Computed values

crystal	space group	method	result
MgSrSbI	R-3m	r2SCAN+rVV10	modulus of rigidity (G) 13.1 GPa; modulus of elasticity in tension 32.9 GPa; Poisson's coefficient ν 0.26; mass density 4.20 g/cm^3; hydrostatic bulk modulus 21.1 GPa; universal anisotropy 0.76
strontium lead phosphide SrPb<sub>2</sub>P<sub>2</sub>	R-3m	r2SCAN+rVV10	energy spacing of the two uppermost valence bands 1.21 eV
La-Sn-Bi compound La<sub>4</sub>SnBi<sub>2</sub>	I-42d	r2SCAN+rVV10	average Bader volume per La atom 26.5 Å³; average Bader volume per Sn atom 43.3 Å³; average Bader volume per Bi atom 44.1 Å³
Ag2CuF4	Cmmm	DFT-r2SCAN	site-projected magnetic moment of Ag 0.03 μ_B; site-projected magnetic moment of Cu 0.69 μ_B